Computed values

With r²SCAN, we obtain for an unsupported 0.61-nm-thick nanosheet with (111) faces, made of cobalt disilicide (CoSi2) (Fm-3m) (conduction along [10-1] at 300 K, partitioned by atomic-sphere projection weights, slab of 6 atomic layers cleaved to leave Si 0.77 Å above the underlying Co plane on each face, ordered array of 8.2 F adatoms per nm² on the upper face) a relative contribution of adsorbed fluorine to the ballistic conductance of 1.1 %, a proportion of the total ballistic conductance G_bal in atomic plane 1 from the top (a plane of silicon) of 4.8 %, a proportion of the total ballistic conductance G_bal in atomic plane 2 from the top (a plane of cobalt) of 36.4 %, a proportion of the total ballistic conductance G_bal in atomic plane 3 from the top (a plane of silicon) of 5.3 %, a proportion of the total ballistic conductance G_bal in atomic plane 4 from the top (a plane of silicon) of 5.2 % and a proportion of the total ballistic conductance G_bal in atomic plane 5 from the top (a plane of cobalt) of 39.4 %.
Calculations on an isolated pair of neutral H and V atoms (lowest electronic state found, relative to the separate atoms) with scalar-relativistic r2SCAN (remark: not checked against measurements; r2SCAN's free V atom has a configuration that isn't the lowest in CCSD(T)) yield a pair potential V(r) at r = 0.8 Å of 12.92 eV, a pair potential V(r) at r = 0.9 Å of 7.330 eV, a pair potential V(r) at r = 1 Å of 3.671 eV, a pair potential V(r) at r = 1.1 Å of 1.229 eV, a pair potential V(r) at r = 1.2 Å of -0.393 eV and a pair potential V(r) at r = 1.3 Å of -1.446 eV.